Os4FeGa5 (P4/mmm) (+1.6% biaxial strain in the (110) plane) was studied in r²SCAN-L, where its magnetic moment equals 0.2 μB per atom.